Task: estimate the r2SCAN+rVV10 result for a Hf(0001) coating on Mo-ended Mo3Si(110) (A15 type).
Answer: interface distance d_int 1.70 Å

Q: What does r2SCAN+rVV10 give for a Nb(110) coating on TiSi(110) (FeB type)?
A: The interface distance d_int is 1.51 Å.

Q: What does r2SCAN+rVV10 give for TiN(001) on SiC(11−20) (4H structure)?
A: The interface distance d_int is 2.07 Å.

Task: estimate the r2SCAN+rVV10 result for an Ag(001) coating on LaAlO3(11−20) (rhombohedral perovskite type).
Answer: interface distance d_int 2.02 Å